La-doped monoclinic ZrO2 (P21/c) with La on 6.25% of cation sites and charge-compensating vacancies on 1.56% of O sites, epitaxial constraint: polar phase (001), biaxial strain +2%, orientation of lowest energy for this phase, 1 SQS, Zr30La2O63
functional: LDA
remark: not checked against measurements
total energy difference with respect to the Pca2_1 ferroelectric film: -40.0 meV per formula unit

ZnO [P6_3mc], wurtzite, [0001] tension at a fixed hydrostatic pressure of 8 GPa, other stress components relaxed, stress and strain relative to the hydrostatic state
functional: RPBE
true tensile stress at 15% strain: 25.8 GPa
true tensile stress at 17.5% strain: 29.3 GPa
true tensile stress at 18.9% strain: 30.0 GPa
true tensile stress at 20% strain: 29.7 GPa
true tensile stress at 20.3% strain: 29.2 GPa
true tensile stress at 20.6% strain: 28.5 GPa

amorphous In-Ga-Zn oxide (In:Ga:Zn = 10:1:1), In atom (neighbours O at 2.09, 2.15, 2.16 and 2.21 Å; H at 1.74 Å; nearest metal Zn at 3.12 Å; 1.74 Å from the defect) at an O vacancy holding one H (charge -1; as H on metal; the missing O was bonded to 4 In; nearest metals In at 2.0 Å, In at 2.0 Å, In at 2.5 Å, In at 2.5 Å and Zn at 3.4 Å)
functional: LAK ΔSCF on r2SCAN geometries
remark: not checked against measurements; a learned potential made the glass; it may ionize in a larger cell; metals trap two of the electrons, and in HSE06 such forms are almost never as stable as charge +1; without the cell's charged background, about 0.2 eV higher per unit of positive charge
E_B(In 3d) − ⟨E_B(In 3d, defect-free film)⟩: -0.38 eV

polar orthorhombic (Pca21) Hf0.5Zr0.5O2 with N on 3.12% of the anion sites and F on 3.12% of the anion sites, fully relaxed, one Hf16Zr16O60N2F2 SQS, uniform shift-across (SA) switching path through Pbcm, O passing through the cation planes
functional: LDA
remark: not checked against measurements
activation barrier for ferroelectric switching: 148.9 meV per formula unit
E_reversed − E_initial (dopants fixed in place): 10.8 meV per formula unit
spontaneous polarization P_s (half the switched charge along c): 66.0 μC/cm²

W(110), with half a layer of O in threefold hollows (2×1), Ru atom (in O2Ru; bonded to 2 O, and to 3 W of the surface) of reacted RuO4 (split into O2Ru (on W) and 2 × O (on W)), coverage 0.88 per nm²
functional: r2SCAN on r2SCAN+rVV10 geometries
remark: other products may be lower
Bader charge on Ru in the ground state: 0.26 e
q_Bader(Ru) with the core hole (hole charge included): 0.04 e
screening electrons gained by the adsorbate with the core hole (Bader count, which overstates charge transfer): 1.12

CH3N(CH3)CHCH adsorbed on Al-terminated NiAl(100)
functional: rev-vdW-DF2
net Bader charge of the adsorbate: -2.17 e
adsorbate-induced work function change, one adsorbate per 1.0 nm²: -0.71 eV
harmonic ν_max of the adsorbate: 3034 cm^-1

Cl-doped ZnSe (F-43m, 6.9×10²⁰ cm⁻³, 3.12% of Se sites substituted), periodically repeated neutral impurity with -43m point symmetry, at the pure host's r2SCAN lattice constants
functional: r2SCAN
remark: not checked against measurements
⟨d_NN⟩ around Cl: 2.601 angstrom
displacement Δr of Cl relative to the host lattice site: 0.00 angstrom
mean undoped-host bond length at the substitution site: 2.454 angstrom

single In adatom at a close-packed step on vicinal Cu(100)
functional: transition-state theory on RPBE with r2SCAN+rVV10's prefactor
remark: the same calculation in r2SCAN+rVV10 missed its lab check on barriers
per-path rate constant for hopping along the foot of the step at 25 °C: 1.7e+10 s⁻¹
per-path rate constant for hopping along the foot of the step at 100 °C: 4.4e+10 s⁻¹

Ru(0001), with a quarter layer of O in hcp hollows (2×2), band of the antisymmetric C-H stretch of CH3 bonded to three Ru (one mode per cell) at the reacting site after the step AlMe3 → AlMe2* + Me*, 1.0 nm² cell
functional: rev-vdW-DF2
remark: the product may have lower forms
mean bond length ⟨r⟩ of the stretching bonds: 1.105 angstrom

near-interface O_i at the GaN(0001)/Al2O3 interface, 0.0 Å into the GaN from interface 2, the N face, (000-1), of GaN against Al2O3, bonded to 3 Ga at charge +2, bonded to 3 Al at charge -2
functional: HSE06
remark: one site in one model; the defect moves or rebonds away from this site; its depth differs with its charge
M_tot (spin) for charge state +1: 1 Bohr magnetons
d_min of the O atom (bond to Ga, q = +1): 1.936 angstrom
q_IAO(O), charge state +1: -0.73 e
max. Hirshfeld spin per atom (N, q = +1): 0.40 Bohr magnetons

one HF molecule on free-standing graphene with a trivacancy, dissociated and chemisorbed
functional: r2SCAN+rVV10
remark: bonds of the sheet break open; one such state, which may not be the lowest
largest shift in position of a sheet atom: 0.52 angstrom
total spin magnetic moment: 2 Bohr magnetons

amorphous multicomponent oxide with In, Ga and Zn cations in a mole ratio of 1:3:6, O atom (bonded to 2 Ga and 1 Zn; 2.78 Å from the defect) at an O vacancy holding one H (charge +1; as H on metal; the missing O was bonded to 4 Zn; nearest metals Zn at 2.0 Å, Zn at 2.0 Å, Zn at 2.9 Å, Zn at 2.9 Å and Zn at 3.3 Å)
functional: HSE06 on r2SCAN geometries
remark: such values missed their lab check; a learned potential made the glass
NQCC C_Q for ¹⁷O: 5.23 MHz

β-Si3N4(0001) (6.0 OH/nm², 6.0 NH/nm²), ordered monolayer of the silanetriol C7H10O3Si (O-H* + R-Si(OH)3 → O-Si(OH)2R* + H2O, R = benzyl), Γ = 4 molecules nm⁻², 2/cell
functional: rev-vdW-DF2
remark: not checked against measurements; the silanes aren't cross-linked; the uncoated surface has a lower, rebuilt form
energy change per molecule on reaction of the gas with the uncoated surface (negative if energy is released): -0.81 eV
ΔE_rxn per unit area (vs uncoated surface + gas, negative if exothermic): -3.2 eV/nm²

clean Al(110) surface after addition of 4.4 Br/nm², recoil ejection of Br from the surface, kick along the outward normal to the Br atom, which has 1 Br-Al bond to the surface and is outermost, 0.90 nm² cell at 0 K, one trajectory after a recoil of 3.873 eV, the departing fragment being the kicked atoms with any ligands that hung on them, less any that have broken away
functional: r2SCAN molecular dynamics
sphere-integrated spin magnetization of the escaping fragment at 17.29 fs: 0.00 Bohr magnetons
sphere-integrated spin magnetization of the escaping fragment at 38.02 fs: 0.00 Bohr magnetons
sphere-integrated spin magnetization of the escaping fragment at 61.34 fs: 0.00 Bohr magnetons
sphere-integrated spin magnetization of the escaping fragment at 95.81 fs: 0.00 Bohr magnetons
sphere-integrated spin magnetization of the escaping fragment at 149.57 fs: 0.00 Bohr magnetons
sphere-integrated spin magnetization of the escaping fragment at 180.74 fs: 0.00 Bohr magnetons

antipolar orthorhombic (Pbca) Hf0.5Zr0.5O2 with La on 6.25% of the cation sites, compensating vacancies on 1.56% of the O sites and uncompensated vacancies on 3.12% of the O sites, stress-free, one quasi-random Hf15Zr15La2O61 cell
functional: HSE06 on r2SCAN+rVV10 geometries
remark: not checked against measurements
energy referenced to the polar Pca21 structure: -2.3 meV per formula unit

amorphous form of In2O3, In atom (neighbours O at 2.14, 2.14, 2.16, 2.18 and 2.34 Å; H at 2.04 Å; nearest metal In at 3.14 Å; 2.04 Å from the defect) at an O vacancy holding one H (charge +1; as H on metal; the missing O was bonded to 4 In; nearest metals In at 2.2 Å, In at 2.3 Å, In at 2.3 Å, In at 2.6 Å and In at 3.9 Å)
functional: r2SCAN ΔSCF
remark: not checked against measurements; a learned potential made the glass; without the cell's charged background, about 0.2 eV higher per unit of positive charge
E_B(In 3d) − ⟨E_B(In 3d, defect-free film)⟩: 0.11 eV